First-principles data

- gadolinium nickel tin germanide Gd2Ni2SnGe (P-6m2, #187), 1 + 1 superlattice: DFT-PBEsol formation energy -0.69 eV/atom
- Au-Ti-Cu compound Au4TiCu (Amm2, #38), 1 + 1 superlattice: SevenNet-l3i5 (machine-learned potential) shear modulus (Hill average) 15.83 GPa, Young's modulus (Hill average) 45.60 GPa, highest zone-centre vibration of the computed cell 183.7 cm⁻¹, Poisson's ratio (Hill average) 0.440, longitudinal speed of sound in a polycrystal 3.176 km/s, transverse speed of sound in a polycrystal 1.037 km/s
- copper aluminum gallium oxide Cu2AlGaO4 (P-3m1, #164), 1 + 1 superlattice: DFT-HSE06 formation energy -1.80 eV/atom
- Mo-W compound MoW (P4/nmm, #129), 2 + 2 superlattice: DFT-r2SCAN density of states within about 0.4 eV of the Fermi level 0.530 states/eV per atom, shear modulus (Hill average) 142.2 GPa, Young's modulus (Hill average) 367.8 GPa, Poisson's ratio (Hill average) 0.293, longitudinal speed of sound in a polycrystal 5.744 km/s, transverse speed of sound in a polycrystal 3.107 km/s